Calculated properties

D019 Ir₃W (space group P6₃/mmc) by SOGGA => density of states within about 0.4 eV of the Fermi energy 0.556 states/eV per atom
MnFeAl2 (space group Cmcm), (110) surface, 12.2 Å film by HSE06 (remark: doubtful) => workfunction 4.55 eV
monoclinic Sn₂ZrHf₂S₁₀ (space group Cm), V_S× (site 3 of 10), vs. pure elements, 30 atoms/cell by vdW-DF-cx (remark: doubtful: it includes the strain energy of another functional's geometry) => defect formation energy 2.54 eV
InAl5P3As3 (space group P3m1), neutral In-on-Al antisite (site 3 of 5), 36-atom cell, from the pure elements by HSE06 (remark: doubtful: it includes the strain energy of another functional's geometry) => defect formation energy 1.19 eV